According to RPBE//rev-vdW-DF2, MoO adsorbed on Mo(321) already carrying 16.2 Si adatoms per square nanometre (1.11 nm² cell) (remark: the same calculation in rev-vdW-DF2 missed its lab check on clean surfaces) has a formation energy referenced to solid Mo and gas-phase H₂O and H₂ of -0.65 eV and an adsorption energy penalty vs. the clean surface (positive = weaker binding) of 0.50 eV.

According to RPBE//rev-vdW-DF2, Ru(CH2CHCHCH)(PhEt) adsorbed on Ru(0001) (PhEt: ethylbenzene) (remark: the same calculation in rev-vdW-DF2 missed its lab check) has a formation energy referenced to solid Ru and gas-phase CH₄ and H₂ of 13.55 eV.

At the rev-vdW-DF2 level, Co(C2H5)Cl adsorbed on Al/Co-terminated CoAl(110) (remark: this method missed its lab check; the program warned about an electronic state) shows a reaction energy to form it from solid cobalt and gaseous CH₄, HCl and H₂ of 0.71 eV.

According to HISS, self-trapped holes (a peroxide at charge +2) in amorphous InGaZnO4 (cooled at 3 K/ps) (on atoms within a few Å of an O site at the top of the valence band, originally bonded to Ga at 1.80 Å, Zn at 1.91 Å, Zn at 1.98 Å, Fermi level at the conduction band minimum, against the perfect film) (remark: a learned potential made the glass; not checked against measurements, and a related check on crystals missed; one site in one model) has a defect formation energy, q = +2 of 4.65 eV.

At the optB88-vdW//rev-vdW-DF2 level, SiClCH₃ on the (0001) surface of cobalt (remark: the same calculation in rev-vdW-DF2 missed its lab check) shows a reaction energy of formation from gaseous CH₄, SiH₄, HCl and H₂ of -1.86 eV.

At the optB88-vdW//rev-vdW-DF2 level, dmap adsorbed on Ni/Si-terminated NiSi(111) precovered with 7.8 O per nm² (1.16 nm² cell, dmap: 1-dimethylamino-2-propoxide) (remark: the same calculation in rev-vdW-DF2 missed its lab check on clean surfaces; the surface itself rearranges; the layer rearranges into a lower form than its reference; the layer has a lower arrangement that the search missed; the search may have missed a lower arrangement of the layer) shows a reaction energy of formation from gaseous CH₄, H₂O, NH₃ and H₂ of 2.34 eV and an adsorption energy penalty vs. the clean surface (positive = weaker binding) of 0.12 eV.

At the optB88-vdW//rev-vdW-DF2 level, CHCHCHCHCHCO adsorbed on Rh(111) (remark: the same calculation in rev-vdW-DF2 missed its lab check) shows a formation energy referenced to gas-phase CH₄, H₂O and H₂ of 5.41 eV.

At the r2SCAN+rVV10//rev-vdW-DF2 level, Si(CH3)2(OC(CH3)(CHC(CH3)(O))) adsorbed on Ni(111) (remark: the same calculation in rev-vdW-DF2 missed its lab check) shows a reaction energy of formation from gaseous CH₄, H₂O, SiH₄ and H₂ of 3.48 eV.

At the HSE level, a-In-Ga-Zn-O (In:Ga:Zn = 2:3:1) containing an F_i defect (at a site where it rests at charge -1 as a fluoride ion, with F bonded to Ga at 1.91 Å, Zn at 2.02 Å, Zn at 2.05 Å, Fermi level at the conduction band minimum, against ½F2) (remark: a learned potential made the glass; not checked against measurements; one site in one model) shows a defect formation energy, q = -1 of -3.34 eV.

According to HISS, interstitial O in non-crystalline Ga-Zn oxide of metal ratio Ga:Zn = 1:2 (at a site where it rests at charge 0 as a peroxide ion, with O bonded to Zn at 1.97 Å, Ga at 2.21 Å, Zn at 2.24 Å, and O bonded to Zn at 1.93 Å, Zn at 2.00 Å, Fermi level at the conduction band minimum, against ½O2) (remark: a learned potential made the glass; not checked against measurements, and a related check on crystals missed; a single hole may be bound too weakly; one site in one model) has a defect formation energy, q = -1 of -0.18 eV.

At the HSE level, O-site F in amorphous In-Ga mixed oxide ([In]:[Ga] = 1:5) (at an O site originally bonded to Ga at 1.80 Å, Ga at 1.85 Å, Ga at 1.95 Å, Fermi level at the conduction band minimum, against ½F2 and ½O2) (remark: a learned potential made the glass; not checked against measurements; one site in one model) shows a defect formation energy, q = +1 of 0.06 eV and a defect formation energy, q = -1 of 0.24 eV.

At the RPBE//rev-vdW-DF2 level, Ir(cyclo[CCH2CH2CHCHCH2CH2CH])Cp adsorbed on Ir(211) (remark: the same calculation in rev-vdW-DF2 missed its lab check) shows a formation energy referenced to solid Ir and gas-phase CH₄ and H₂ of 14.50 eV.

According to r2SCAN+rVV10//rev-vdW-DF2, Cu(cyclo[CCHCHCHCH]) adsorbed on Al-terminated θ-CuAl2(001) (remark: the same calculation in rev-vdW-DF2 missed its lab check) has a formation energy referenced to solid Cu and gas-phase CH₄ and H₂ of 6.18 eV.